Simulation summary

At the SevenNet-l3i5+D3(BJ) (machine-learned potential) level, K4InI3Br2 (C2/m) (ε_[010] = +3%, uniaxial) shows a strain energy per atom of 3.349 meV per atom and a σ_uniaxial (tensile > 0) of 0.847 GPa.
According to r2SCAN, InAlZn2 (P4/mmm) has a ΔH_f of 0.12 eV atom⁻¹.
At the r2SCAN level, NiCo2Sn2 (P-6m2) (remark: not the ground state) shows an electronic DOS in a window of about ±0.2 eV centered on the Fermi energy of 0.577 states/eV per atom, a DOS spin polarization near E_F of -39.23 % and a largest single-site spin moment (m_max) of 1.516 μ_B.
According to PBEsol, MgVO3 (Cmcm) has a bulk modulus K of 116 GPa.